DFT results

reaction Rh(cod)(Cp)* + O* → Rh(cyclo[CCHCHCHCH])(cod)* + OH* on Rh(111), cod: 1,5-cyclooctadiene; harmonic transition-state theory on r2SCAN+rVV10//rev-vdW-DF2 (remark: the same calculation in rev-vdW-DF2 missed its lab check on barriers; an adsorbate's ring lies on the surface, and has nearly left its metal; the slab's lower magnetic state isn't used); log10 of the backward rate constant in s⁻¹ (300 °C, per site at unit coverages): -12.5
hydroxylated monoclinic HfO2(-111) with terminal and bridging OH densities of 2.3 and 2.3 nm⁻² respectively, band of the Hf-O stretch of OH bonded to Hf (one mode per cell) at the reacting site before the step O-H* + Si2Cl6 → O-Si(SiCl3)Cl2* + HCl (SiCl3 = trichlorosilyl), 1.3 nm² cell; PBEsol (remark: such values missed their lab check in r2SCAN+rVV10; less sure, as it couples to atoms that were held); harmonic wavenumber: 513 cm-1
Σ5 (210)[001] symmetric tilt GB in CsCl-type RuAl with Mn on Ru sites, 0.84 solute atoms per nm²; r2SCAN; shortest Mn-Al distance: 2.48 Å; shortest Mn-Ru distance: 2.53 Å; expansion normal to the boundary, relative to the clean one: -0.01 Å; magnetic moment of the Mn solute: 3.50 μB
Au in Fm-3m, free-standing 5 nm thick (111) film, 21 atomic layers, 300 K, current along [10-1]; r2SCAN (remark: not checked against measurements); ballistic conductance per width: 57.4 G₀/nm; ballistic conductance per cross-sectional area: 0.889 ×10¹⁵ S/m²; ratio to the bulk's ballistic conductance per area: 0.985; ratio to the bulk's conductivity (at the same constant relaxation time): 0.945
AlAs in F-43m, under a constant hydrostatic pressure of 8 GPa; PBEsol; lattice constant a: 5.505 Å; vs expt.: AlAs (F-43m) at ambient pressure: a = 5.66 Å (298 K)
rutile GeO2 in P42/mnm, Fe on Ge's site, charge -1, spin 5/2, about D2h symmetry, nucleus: Ge with 6 O at 1.83 to 1.92 Å, 3.44 Å from the atom with the most spin, mean of 4 alike; HSE06; quadrupole coupling eQVzz/h of ⁷³Ge: 27.0 MHz; field-gradient asymmetry η: 0.62; net spin on the atom (in its Voronoi cell): 0.003 electrons; net s spin on the atom (in its PAW sphere): 0.001 electrons; net p spin on the atom (in its PAW sphere): 0.002 electrons; net d spin on the atom (in its PAW sphere): 0.001 electrons
hydroxyl-covered monoclinic ZrO2(-111) with a bridging OH density of 4.5 × 10¹⁴ cm⁻², O atom (in C9H17N2O3Zr; bonded to 2 O) of the adsorbed product of the step O-Zr(C5H5)(NMe2)2* + O3 → O-Zr(C5H5)(NMe2)(NMeCH2-OOOH)* (earlier: ZrCp(NMe2)3 binds at O-H and loses NMe2 as HNMe2), coverage 0.75 per nm²; r2SCAN ΔSCF on r2SCAN+rVV10 geometries (remark: not checked against measurements; the product may have lower forms; less sure, as electrons probably drifted into a level that the hole pulls down); core-level O 1s binding-energy shift (relative to O bonded to 2 O in gaseous O3): -8.00 eV; final-state (screening) part of the O 1s shift (relative to O bonded to 2 O in gaseous O3): -3.24 eV
SiH2I2 on pristine cubic (bixbyite) In2O3(111), coverage 0.56 per nm², reacted: split into SiH2I (on O) and I (on In), 1 I-Si bond opened; ωB97M-V//r2SCAN+rVV10 (remark: not checked against measurements; other products may be lower); reactive adsorption energy from the gas (negative if exothermic): -3.95 eV
Ga vacancy with added 2 H near the interface of Si3N4 on the polar faces of Al0.25Ga0.75N, 3.2 Å into the Al0.25Ga0.75N from interface 1, the metal face, (0001), of Al0.25Ga0.75N against Si3N4; r2SCAN (remark: one site in one model; the same calculation in HSE06 missed its lab check); transition level above valence band of Al0.25Ga0.75N (0/-1): 1.00 eV
Ge(001)-(2×1), bare except at the reaction site, reaction SiH2CH3* → SiH(CH3)* + H* (decomposition of an adsorbed fragment; the group's H moves to a surface Ge atom that is bonded to its site, and its Si atom bonds to a surface Ge atom that is bonded to its site) at neighbouring atoms of two dimers in one row (Ge-SiH2CH3 and Ge-H), 2.56 nm² cell; r2SCAN+rVV10 (remark: a state with two lone dangling bonds may have a lower, spin-polarized form; the reference surface relaxed to a lower form); zero-point correction to the reaction energy: -0.02 eV
amorphous Si3N4 with 4.3 NH2 and 4.3 NH per nm², etch step (*N)2(*NH)Si(NH2) + HF(g) → (*N)2SiF(NH2)···*NH2 (HF adding across the Si-N back bond (to *NH), with a neighbouring group of the surface as the proton's relay), at the Si that starts bonded to N at 1.71, N at 1.71, N at 1.81 and N at 1.85 Å, 1.16 nm² cell; transition-state theory on HSE06-D3(BJ)//r2SCAN+rVV10 (remark: r2SCAN+rVV10 missed its lab check on barriers; a higher saddle may lie on the way; its edge-sharing tetrahedra may be unusually reactive; one patch of a glass that a learned potential made; one site of one small amorphous model; the saddle covers only a later part of the step; the surface is metastable, as it has a lower form); log10 of the rate of crossing the barrier in s⁻¹ (from the gas at 1 Torr, per free site, 250 °C): -6.4; log10 of the rate of crossing the barrier in s⁻¹ (from the gas at 1 Torr, per free site, 600 °C): -2.9; log10 of the rate constant of crossing the barrier in s⁻¹ (from the adsorbed state, 25 °C): -15.3; log10 of the rate constant of crossing the barrier in s⁻¹ (from the adsorbed state, 250 °C): -3.0; log10 of the rate constant of crossing the barrier in s⁻¹ (from the adsorbed state, 600 °C): 3.7
SiH3N(CH3)2* → SiH2N(CH3)2* + H* step on Si-terminated CoSi2(111) at an acetylacetonate (acac) precoverage of 3.4 nm⁻², 1.49 nm² cell, acac: acetylacetonate; r2SCAN+rVV10//rev-vdW-DF2 (remark: the same calculation in rev-vdW-DF2 missed its lab check on clean surfaces' barriers; the surface itself rearranges; the layer rearranges into a lower form than its reference; an adsorbed state may be short-lived; it may split as it lands; the layer has a lower arrangement that the search missed; counts from the reactant's rearranged layer; the top may be too high, as its layer is in a higher form than the reactant's); activation barrier from the adsorbed reactant: 1.52 eV